An In atom (bonded to 5 O; 3.01 Å from the defect) at interstitial H (charge -1; as a hydroxyl; nearest metals Ga at 2.4 Å, In at 2.5 Å, Zn at 2.7 Å, In at 2.9 Å and In at 3.0 Å) in amorphous InGaZnO4 of low density (4.75 g/cm³) was studied in DFT-r2SCAN (remark: not checked against measurements; a learned potential made the glass; metals trap two of the electrons, and in HSE06 such forms are almost never as stable as charge +1; without the cell's charged background, about 0.2 eV higher per unit of positive charge; with the core hole its sign may differ), where its initial-state In 1s binding energy relative to the average for indium in the defect-free film equals -0.21 eV and its In 1s BE shift (initial state only, same atom, defective minus pristine) equals 0.20 eV.